At the r2SCAN+rVV10 level, Sn4TeSe4 [I4/m] shows a dip position in the reflection spectrum of 400 nm and a reflectance at the dip minimum of 50 %.